Calculated properties

SiO2(101) (α-cristobalite) with 4.9 F nm⁻², ligand transfer F* + SnCl2 → Cl* + SnFCl, which hands Cl to a top Si atom (originally bonded to 3 O and 1 F), periodic surface cell, 1.63 nm² in area by transition-state theory on RPBE//r2SCAN+rVV10 (remark: r2SCAN+rVV10 missed its lab check on barriers; a lower path may exist) -> log10 of the rate of crossing the barrier in s⁻¹ (from the gas at 1 Torr, per free site, 150 °C) -16.9, log10 of the rate of crossing the barrier in s⁻¹ (from the gas at 1 Torr, per free site, 250 °C) -13.5, log10 of the rate of crossing the barrier in s⁻¹ (from the gas at 1 Torr, per free site, 350 °C) -11.2
H-terminated Ge(100)-(2×1) with one H per dimer atom, reaction Ge-H* + AlCl3 → Ge-AlCl2* + HCl (ligand exchange on a hydrogen-ended surface), slab model with a 1.28 nm² lateral cell by transition-state theory on ωB97M-V//r2SCAN+rVV10 (remark: not checked against measurements; a higher saddle may lie on the way; other bonds change too) -> log10 of the rate of crossing the barrier in s⁻¹ (from the gas at 1 Torr, per free site, 200 °C) -6.2, log10 of the rate of crossing the barrier in s⁻¹ (from the gas at 1 Torr, per free site, 300 °C) -4.8, log10 of the rate of crossing the barrier in s⁻¹ (from the gas at 1 Torr, per free site, 400 °C) -3.7, log10 of the rate constant of crossing the barrier in s⁻¹ (from the adsorbed state, 100 °C) -8.6, log10 of the rate constant of crossing the barrier in s⁻¹ (from the adsorbed state, 200 °C) -4.0, log10 of the rate constant of crossing the barrier in s⁻¹ (from the adsorbed state, 300 °C) -1.0
bare Si(111), with adatoms and rest atoms (2×2), etch step SF4(g) → F (on 1 Si) + SF3 (on 1 Si) (SF4 breaking its S-F bond), 1.54 nm² cell by transition-state theory on rev-vdW-DF2//r2SCAN+rVV10 (remark: not checked against measurements) -> log10 of the rate of crossing the barrier in s⁻¹ (from the gas at 1 Torr, per free site, 600 °C) 4.0, log10 of the rate constant of crossing the barrier in s⁻¹ (from the adsorbed state, 25 °C) 10.5, log10 of the rate constant of crossing the barrier in s⁻¹ (from the adsorbed state, 250 °C) 11.2, log10 of the rate constant of crossing the barrier in s⁻¹ (from the adsorbed state, 600 °C) 11.6